- diamond cubic Si [Fd-3m], Ge on Si's site next to interstitial H, charge 0, spin 1/2, about C3v symmetry, nucleus: Si with 4 Si at 2.35 to 2.36 Å, 5.75 Å from the atom with the most spin, mean of 3 alike: DD-PBE0 on HSE06 geometries (remark: this charge is never the stable one; probably depends on the cell's size; the isotropic part lacks core polarization) ²⁹Si Fermi contact term -10.0 MHz, A$_{dip}$(²⁹Si) (A∥ = A$_{iso}$ + 2A_dip) -0.24 MHz